Calculated properties

Nb7C3N4 (space group P-6m2), point defect P_N (site 2 of 2), with 25% phosphorus by r2SCAN+rVV10 -> density of electronic states g(E) within roughly 0.4 eV on either side of the Fermi level 0.476 states/eV per atom